DFT results

1. IrCr2 (space group Cmcm, #63), shear strain of +3.38% between the [100] and [010] directions: PBEsol+SOC N(E) within ~0.2 eV of EF 1.216 states/eV per atom
2. 3R-copper indium oxide, -0.5% [0001] uniaxial strain: r2SCAN-L E(ε) − E(0) 0.390 meV/atom, uniaxial stress (tension positive) -1.170 GPa
3. PtMg2 (space group C2/c, #15): DFT (r2SCAN) D_calc 8.051 g/cc, average distance from each atom to its closest neighbor 2.751 Å, unit-cell edge length a 8.471 Å, lattice constant b 4.993 Å, c 5.935 Å, lattice parameter β (conventional cell) 126.8 °
4. Zr2MoPt (space group Fm-3m): DFT (PBEsol) elastic modulus C44 72.67 GPa, Poisson's ratio (Hill) 0.317, aggregate compressional wave velocity VP 5.071 km s⁻¹, speed of sound (shear waves, polycrystal) 2.624 km s⁻¹, θD from elastic constants 334.9 K
5. R-Nb2O5 (space group C2/m): GW (G0W0@r2SCAN) calculated VBM–CBM gap 3.8 eV; vs experimental value: Nb2O5 (amorphous): band gap = 3.4 eV
6. PtSn2S3Se3 (space group Cm, #8), -1% biaxial strain parallel to (001): DD-r2SCANH calculated smallest direct gap 1.930 eV
7. Al2AsSb (space group Pmn2_1, #31): PET-OMAD-S (machine-learned potential) ΔHf -0.2 eV atom⁻¹
8. YNaAs2O7 (space group C2, #5), uniaxial ε_[100] = +2%, ε⊥ = 0: HSE06+BSE binding energy of the lowest zero-momentum exciton 1.247 eV, excitation energy of the lowest-lying bright excitonic state 4.578 eV, real part of the complex refractive index at 589 nm with excitonic effects 1.804
9. PbNi5 (space group R32, #155), lattice parameters set to Pd5Pb values: MACE-MPA-0 (machine-learned potential) lowest Γ-point phonon frequency excluding acoustic modes (imaginary reported as negative) -72.69 cm-1
10. CoAl2 (space group P4/mmm, #123): PET-OMat-S (machine-learned potential) volume per atom 15 Å3/atom
11. AlNaSe2 (space group C2, #5), +1.2% [010] uniaxial strain: DFT (PBEsol) lowest Γ-point phonon frequency excluding acoustic modes (imaginary reported as negative) 49.07 cm-1, ε∞ (isotropic average) 3.013, long-wavelength index of refraction (isotropic average) 1.736
12. magnesium carbodiimide (space group R-3m, #166): DFT (r2SCAN) lowest Γ-point phonon frequency excluding acoustic modes (imaginary reported as negative) 260.6 cm-1, mean κ_lat (T = 300 K) 27.37 W m⁻¹ K⁻¹, lattice thermal conductivity perpendicular to the c axis at room temperature 25.72 W m⁻¹ K⁻¹, c-axis lattice thermal conductivity at room temperature 30.66 W m⁻¹ K⁻¹, κl,avg (300 K, no isotope scattering) 28.48 W m⁻¹ K⁻¹
13. AlGa2InAs4 (space group Amm2, #38), -3% [100] uniaxial strain: r2SCAN+D4 E(ε) − E(0) 7.675 meV/atom, uniaxial stress (tension positive) -3.487 GPa
14. In2ZrF6 (space group C2/m): DFT (PBEsol) volume per atom 19 Å3/atom
15. YZn2Si2 (space group C2/m): DFT (PBEsol) electrical resistivity at 300 K 17 μΩ-cm
16. ZnHg3SeS2Te (space group Cm, #8): DFT-LDA (remark: doubtful: it includes the strain energy of another functional's geometry) energy relative to the composition-weighted average of Hg3ZnS3Te and Hg3ZnSe3Te in their R3m forms 2.416 meV/atom